Compound & Symmetry & Case & Theory & Remark & Result \\
\hline
ordered NbW0.5Mo0.5 & Fm-3m & - & LDA & - & electronic DOS in a window of about ±0.2 eV centered on the Fermi energy 0.587 states/eV per atom; avg. Fermi velocity v_F 8.115 10⁵ m/s \\
K5H3F2 & C2/m & - & PBEsol & doubtful & reciprocal of the direction-averaged inverse hole effective mass 1.777 m₀ \\
Bi2SnBa2 & Cmc21 & - & PBEsol & without LO-TO splitting & ω_max(Γ) 134 cm-1 \\
AlGa2Y6 & P-62m & - & BEEF-vdW & doubtful: it includes the strain energy of another functional's geometry & formation energy per atom -0.35 eV/atom \\
Ta2O5 & Pmmn & substitutional Rh impurity at the Ta site (RhTa), 25% Rh substitution & PBEsol & - & theoretical energy gap between occupied and unoccupied states 0.000 eV \\
(100) Co2Rh surface & P4/nmm & film 6.5 angstroms in thickness & HSE06 & doubtful: it includes the strain energy of another functional's geometry & surface energy per unit area 2.11 J/m² \\
VTiO4 & I41md & - & r2SCAN+D3(BJ) & doubtful: it includes the strain energy of another functional's geometry & formation energy per atom -2.97 eV/atom \\
Al5CuTa2 & P4/mmm & neutral vacancy on the Al sublattice (VAl) (next to 8 Al and 4 Ta), 32-atom cell, μ_i = μ_i(pure element) & GAM & - & formation energy E_f 4.17 eV \\
Cr3C2 & Cmcm & substitutional Si impurity at the C site (SiC) (6-fold site), 1 out of 12 & HSE06 & - & substitution energy E_sub 3.80 eV \\
(010) NaO surface & Immm & film 9.7 angstroms in thickness & HSE06 & - & ⟨d_NN⟩ 1.881 angstrom; geometric slab thickness excluding atomic radii 8.441 angstrom; smallest interatomic separation 1.499 angstrom \\
RhCr2N & P-6m2 & neutral vacancy on the Cr sublattice (VCr), 36-atom cell, μ_i = μ_i(pure element) & PBEsol & - & formation energy E_f 2.59 eV \\
Fe2Al & - & (0001) film, about 10 Å thick ({111} on the underlying cubic axes), with Co for the outermost Fe & mBEEF & - & theoretical energy band gap 0.00 eV \\
SrPtAl2 & R-3m & (11-20) surface, 10.8 Å film & r2SCAN & doubtful & electronic DOS in a window of about ±0.2 eV centered on the Fermi energy 0.601 states/eV per atom \\
Zn5Mg2S7 & R3m & substitutional Li impurity at the Zn site (LiZn) (site 5 of 5), 1 out of 15 & PBEsol & - & theoretical widest gap in the density of states around E_F 2.181 eV; theoretical energy gap between occupied and unoccupied states 0.000 eV \\
YHOSe & P21/m & (010) surface, 5.9 Å film & MACE-MPA-0 (machine-learned potential) & - & surface energy per unit area 0.65 J/m² \\
Fe2Y2CSi2 & C2/m & neutral vacancy on the Fe sublattice (VFe), 28 atoms/cell & r2SCAN & - & largest displacement magnitude among host-lattice atoms 0.264 angstrom \\
InTlSe & C2/m & - & PBEsol & - & volume 28.6 Å^3/atom \\
(001) PtSrH4 surface & Immm & film 14.0 angstroms in thickness & vdW-DF3-opt1 & - & valence band maximum below the vacuum level 6.06 eV \\
HfMoSb4 & Cm & neutral Mo-on-Hf antisite, 48-atom cell & r2SCAN & - & average outward relaxation of the first-neighbor shell around the defect -0.076 angstrom; largest displacement magnitude among host-lattice atoms 0.109 angstrom \\
Al4Cu3Co & P4/mmm & - & HSE06 & doubtful: it includes the strain energy of another functional's geometry & formation energy per atom -0.29 eV/atom \\
MnV2Br6 & C2/m & 2D sheet, N = 2 layers & HSE06 & not the ground state & net magnetic moment μ 1.22 μ_B/atom \\
Co2Pd6Ni & Fmmm & (001) surface, 11.4 Å film & PBEsol & - & electronic DOS in a window of about ±0.2 eV centered on the Fermi energy 1.282 states/eV per atom; near-E_F spin polarization -70.88 %; maximum spin magnetic moment on a single atom 2.204 μB \\
LuYCsBr7 & Amm2 & - & PBEsol & - & volume 34.4 Å^3/atom \\
Sc3Ru2Ir & P-3m1 & - & PET-OMat-S (machine-learned potential) & without LO-TO splitting & ω_max(Γ) 260 cm-1 \\
BiIn & P4/nmm & - & LDA & - & electronic DOS in a window of about ±0.4 eV centered on the Fermi energy 0.355 states/eV per atom \\
Cd3Se2Te & Fdd2 & substitutional S impurity at the Se site (SSe) (site 2 of 3), 1 out of 8 & r2SCANh & - & theoretical widest gap in the density of states around E_F 1.571 eV; theoretical energy gap between occupied and unoccupied states 1.571 eV \\
SiSn & Fmmm & neutral Li interstitial, 48-atom cell, Si-rich & PET-OMat-S (machine-learned potential) & - & formation energy E_f -0.32 eV \\
V5Se4 & I4/m & Si substituting for V (12-fold site), 1 in 15 & PBEsol+DMFT & - & maximum long-time d-shell magnetic moment in the paramagnetic phase 0.345 μB; largest instantaneous d-shell magnetic moment 1.898 μB \\
(010) Al3InP3As surface & Cm & film 9.9 angstroms in thickness & r2SCAN & - & surface energy per unit area 0.90 J/m² \\
ordered GaTe0.5S0.5 & - & neutral vacancy on the Ga sublattice (VGa) (next to 1 Ga, 2 S and 1 Te) in a sheet, 32 atoms/cell & r2SCAN & - & thickness between the outermost atoms 5.301 angstrom; average outward relaxation of the first-neighbor shell around the defect -0.261 angstrom; largest displacement magnitude among host-lattice atoms 1.285 angstrom \\
(010) GaPt2Zr2 surface & C2/c & film 5.6 angstroms in thickness & r2SCAN & - & ⟨d_NN⟩ 2.625 angstrom; geometric slab thickness excluding atomic radii 3.948 angstrom; smallest interatomic separation 2.525 angstrom \\
InCl3 & - & Y substituting for In in a sheet, 1 in 8 & mTASK & - & electron affinity 3.13 eV \\